Calculated properties

Crystal, Space group, Case, Functional, out-of-plane strain ε⊥ for the (0001) orientation [%]
Au4InAg, R3, +2% biaxial strain in the (0001) plane, PBEsol, -2.393